When CsLiCdF4 [P21/m] is calculated with r2SCAN, the energy above hull is 77 meV/atom, the cohesive energy is 3.76 eV/atom and the density is 4.75 g/cm³.

When PbSbO<sub>2</sub>Cl [Cmcm, #63] is calculated with r2SCAN, the electron density of states mass is 0.34 m_e, the effective density of conduction states at 300 K is 5.1e+18 per cm³, the distance to the next conduction band is 0.53 eV, the hole mass is 1.7 m_e, the hole density of states mass is 3.2 m_e and the effective density of valence states at 300 K is 1.4e+20 per cm³.

When KAlW2O8 [P-3m1] is calculated with r2SCAN, the nearest neighbours (W–O) is 1.74 Å, the nearest neighbours (Al–O) is 1.88 Å and the nearest neighbours (K–O) is 2.83 Å.

When Hg<sub>3</sub>Sr [P6<sub>3</sub>/mmc, #194] is calculated with r2SCAN, the unscreened plasma energy of free electrons is 5.26 eV, the least unscreened plasma energy over polarisations is 4.93 eV, the lowest plasmon is 6.65 eV, the plasmonic quality −ε1/ε2 at 633 nm is 0.62, the sunlight absorbed by an opaque piece is 31 % and the daylight through a 10 nm film is 38 %.

We ran r2SCAN on K3WN3 [Cmcm] and found that its mean Bader basin volume (K) is 21.1 Å³, its mean Bader basin volume (W) is 13.1 Å³ and its mean Bader basin volume (N) is 20.8 Å³.

When V<sub>3</sub>TiO<sub>9</sub> [Cc, #9] is calculated with r2SCAN+U shifted to the HSE06 gap, the computed onset above band gap is 0.31 eV, the onset of direct absorption at 10 per μm is 2.06 eV, the direct absorption at 589 nm is 14 per μm and the efficiency of an ideal solar cell 0.5 μm thick by direct absorption is 23.2 %.

When Ga<sub>2</sub>CoLa<sub>5</sub> [Pbam, #55] is calculated with r2SCAN, the absorption of a small sphere in water (400 to 700 nm) is 16 μm²/μm³ and the absorption of a small sphere in water (700 to 1350 nm) is 4.9 μm²/μm³.

We ran r2SCAN+U on BaLaCoNbO6 [P1] and found that its magnetic moment is 0.00 μB per atom.

When FeRbCsCl<sub>4</sub> [P-1, #2] is calculated with r2SCAN+U+rVV10, the formation energy is -1.84 eV per atom.

When In<sub>3</sub>Pt<sub>12</sub>Sb [P4/mmm, #123] is calculated with r2SCAN, the interband ε2 (3 eV) is 18 and the interband ε2 (5 eV) is 6.9.

We ran r2SCAN+rVV10 on MnNiTe<sub>4</sub> [P2/m, #10] and found that its shear modulus is 17.6 GPa, its Young's modulus is 46.6 GPa, its Poisson ratio is 0.33, its density is 7.05 g/cm³, its hydrostatic bulk modulus is 40.8 GPa and its universal anisotropy index is 2.7.

When Ba3NpS6 [R-3c] is calculated with HSE06, the computed band gap is 1.56 eV.